[r2SCAN] monoclinic GaAgZr (C2/m): mass per unit volume = 8.077 g/cm³, mean nearest-neighbour distance = 2.610 Å, unit-cell parameter a = 9.998 Å, b lattice parameter = 4.047 Å, c = 6.807 Å, β angle of the conventional unit cell = 126.6 °
[PBEsol] orthorhombic ordered Mo1.5W0.5IrCu (C222): heat of formation = 0.1 eV atom⁻¹